The reaction N-H* + GaMe3 → N-GaMe2* + CH4 (first ligand exchange) on Si(100)-(2×1), with one NH2 and one H on each dimer, and every NH2 on the same side of the row (1.18 nm² cell) was studied in r2SCAN+rVV10, where its zero-point energy correction to the activation barrier from the adsorbed state equals -0.16 eV, its vibrational zero-point contribution to the saddle-point energy relative to the reactants at infinite separation equals -0.06 eV, its zero-point energy correction to the adsorption energy before reaction equals 0.11 eV and its zero-point energy correction to the reaction energy (separated reactants to separated products) equals 0.01 eV.

The reaction SnH2* → Sn* + H2(g) (elimination from an adsorbed fragment; the group's H leaves with one of its own H atoms) bridging neighbouring atoms of two dimers in one row (Ge and Ge) on otherwise clean Si(001)-2×1, with its top layer of Ge (2.36 nm² cell) was studied in r2SCAN+rVV10 (remark: the surface rearranged as it relaxed), where its ΔZPE‡ from the initial state of the path equals -0.05 eV.

The reaction O-TaCl4* + NH3 → O-TaCl3(NH2)* + HCl (co-reactant's ligand exchange; following O-H* + TaCl5 → O-TaCl4* + HCl; the grafted Ta is bonded to one O and one OH of the surface) on α-cristobalite SiO2(101) with 4.9 single Si-OH groups per nm² (1.63 nm² cell) was studied in r2SCAN+rVV10, where its zero-point energy correction to the activation energy from the adsorbed state equals -0.18 eV, its change in the transition-state energy on including ZPE, versus separated reactants equals -0.06 eV, its zero-point energy correction to the adsorption energy before reaction equals 0.12 eV and its zero-point energy correction to the reaction energy from the separated reactants to the separated products equals -0.11 eV.